{"compound": "Ge", "space_group": "Fd-3m", "system": "ordered alloy with Se on 1 of 16 Ge sites, neutral Ge15Se cell of symmetry F-43m, in tension along [111], other stresses relaxed", "method": "DFT (PBEsol)", "tensile Cauchy stress σ at a strain of 1% [GPa]": 0.72, "tensile Cauchy stress σ at a strain of 2.5% [GPa]": 1.96, "tensile Cauchy stress σ at a strain of 5% [GPa]": 4.06, "tensile Cauchy stress σ at a strain of 7.5% [GPa]": 6.01, "tensile Cauchy stress σ at a strain of 10% [GPa]": 7.52, "tensile Cauchy stress σ at a strain of 12.5% [GPa]": 8.85}
{"compound": "copper", "space_group": "Fm3̄m, No. 225", "system": "ordered alloy with yttrium at a site fraction x = 1/16 on the copper sublattice, neutral Cu15Y cell of symmetry Im-3m, in tension along [110], other stresses relaxed", "method": "DFT (PBEsol)", "tensile Cauchy stress σ at a strain of 6.8% [GPa]": 3.09, "tensile Cauchy stress σ at a strain of 7.5% [GPa]": 3.01, "tensile Cauchy stress σ at a strain of 10% [GPa]": 2.10}
{"compound": "Pd", "space_group": "Fm-3m", "system": "in tension along [111], other stresses relaxed", "method": "RPBE", "remark": "past the first instability in r2SCAN", "tensile Cauchy stress σ at a strain of 25% [GPa]": 18.9, "tensile Cauchy stress σ at a strain of 27.5% [GPa]": 18.8, "tensile Cauchy stress σ at a strain of 30% [GPa]": 18.6, "tensile Cauchy stress σ at a strain of 32.5% [GPa]": 18.2}
{"compound": "W", "space_group": "Im-3m", "system": "ordered alloy with Sc on 1 of 16 W sites, neutral W15Sc cell of symmetry Pm-3m, in tension along [100], other stresses relaxed", "method": "r2SCAN meta-GGA", "tensile Cauchy stress σ at a strain of 1% [GPa]": 3.86, "tensile Cauchy stress σ at a strain of 2.5% [GPa]": 9.22, "tensile Cauchy stress σ at a strain of 5% [GPa]": 17.0, "tensile Cauchy stress σ at a strain of 7.5% [GPa]": 22.8, "tensile Cauchy stress σ at a strain of 10% [GPa]": 26.8, "tensile Cauchy stress σ at a strain of 12.5% [GPa]": 29.9}
{"compound": "Ru", "space_group": "P63/mmc", "system": "ordered alloy with Al on 1 of 16 Ru sites, neutral Ru15Al cell of symmetry P-6m2, in tension along [0001], other stresses relaxed", "method": "r2SCAN meta-GGA", "remark": "run without spin, though a magnetic state lies lower at the highest stress", "tensile Cauchy stress σ at a strain of 1% [GPa]": 4.90, "tensile Cauchy stress σ at a strain of 2.5% [GPa]": 11.8, "tensile Cauchy stress σ at a strain of 5% [GPa]": 21.6, "tensile Cauchy stress σ at a strain of 7.5% [GPa]": 29.4, "tensile Cauchy stress σ at a strain of 10% [GPa]": 32.9, "tensile Cauchy stress σ at a strain of 12.5% [GPa]": 33.9}
{"compound": "molybdenum", "space_group": "Im3̄m, No. 229", "system": "ordered alloy with rhodium at a site fraction x = 1/16 on the molybdenum sublattice, neutral Mo15Rh cell of symmetry Pm-3m, in tension along [100], other stresses relaxed", "method": "RPBE", "tensile Cauchy stress σ at a strain of 1% [GPa]": 3.12, "tensile Cauchy stress σ at a strain of 2.5% [GPa]": 7.41, "tensile Cauchy stress σ at a strain of 5% [GPa]": 13.5, "tensile Cauchy stress σ at a strain of 7.5% [GPa]": 18.0, "tensile Cauchy stress σ at a strain of 10% [GPa]": 20.8, "tensile Cauchy stress σ at a strain of 11.2% [GPa]": 21.3}
{"compound": "gallium(II) sulfide", "space_group": "P6₃/mmc, No. 194", "system": "β-GaS-type structure, in tension along [0001], other stresses relaxed", "method": "rev-vdW-DF2", "tensile Cauchy stress σ at a strain of 1% [GPa]": 0.32, "tensile Cauchy stress σ at a strain of 2.5% [GPa]": 0.71, "tensile Cauchy stress σ at a strain of 5% [GPa]": 1.05, "tensile Cauchy stress σ at a strain of 5.6% [GPa]": 1.12, "tensile Cauchy stress σ at a strain of 6.2% [GPa]": 1.14, "tensile Cauchy stress σ at a strain of 7.5% [GPa]": 1.23}
{"compound": "tin dioxide", "space_group": "P4₂/mnm, No. 136", "system": "rutile-type structure, in tension along [100], other stresses relaxed", "method": "RPBE", "tensile Cauchy stress σ at a strain of 1% [GPa]": 1.09, "tensile Cauchy stress σ at a strain of 2.5% [GPa]": 2.74, "tensile Cauchy stress σ at a strain of 5% [GPa]": 5.47, "tensile Cauchy stress σ at a strain of 7.5% [GPa]": 8.15, "tensile Cauchy stress σ at a strain of 10% [GPa]": 10.7, "tensile Cauchy stress σ at a strain of 12.5% [GPa]": 13.0}
{"compound": "scandium nitride", "space_group": "Fm3̄m, No. 225", "system": "in tension along [111], other stresses relaxed", "method": "DFT (PBEsol)", "remark": "past the first instability in r2SCAN", "tensile Cauchy stress σ at a strain of 10% [GPa]": 38.8, "tensile Cauchy stress σ at a strain of 12.5% [GPa]": 47.4, "tensile Cauchy stress σ at a strain of 15% [GPa]": 55.3, "tensile Cauchy stress σ at a strain of 17.5% [GPa]": 62.5, "tensile Cauchy stress σ at a strain of 20% [GPa]": 68.9, "tensile Cauchy stress σ at a strain of 22.5% [GPa]": 74.4}
{"compound": "silicon carbide", "space_group": "F4̄3m, No. 216", "system": "under a constant hydrostatic pressure of 8 GPa, in tension along [100], other stresses relaxed, stress and strain counted from the hydrostatic state", "method": "DFT (PBEsol)", "tensile Cauchy stress σ at a strain of 30% [GPa]": 101.2, "tensile Cauchy stress σ at a strain of 32.5% [GPa]": 102.9, "tensile Cauchy stress σ at a strain of 35% [GPa]": 102.0, "tensile Cauchy stress σ at a strain of 37.5% [GPa]": 99.3}
{"compound": "hafnium oxide", "space_group": "Pca2₁, No. 29", "system": "polar orthorhombic structure, axes b < c < a, in tension along [010], other stresses relaxed", "method": "RPBE", "tensile Cauchy stress σ at a strain of 1% [GPa]": 3.16, "tensile Cauchy stress σ at a strain of 2.5% [GPa]": 7.96, "tensile Cauchy stress σ at a strain of 5% [GPa]": 15.9, "tensile Cauchy stress σ at a strain of 7.5% [GPa]": 23.6, "tensile Cauchy stress σ at a strain of 10% [GPa]": 30.4, "tensile Cauchy stress σ at a strain of 11.2% [GPa]": 32.8}
{"compound": "gallium oxide", "space_group": "R3̄c, No. 167", "system": "corundum-type structure, in tension along [0001], other stresses relaxed", "method": "RPBE", "tensile Cauchy stress σ at a strain of 1% [GPa]": 2.60, "tensile Cauchy stress σ at a strain of 2.5% [GPa]": 6.48, "tensile Cauchy stress σ at a strain of 5% [GPa]": 12.9, "tensile Cauchy stress σ at a strain of 7.5% [GPa]": 19.0, "tensile Cauchy stress σ at a strain of 10% [GPa]": 24.8}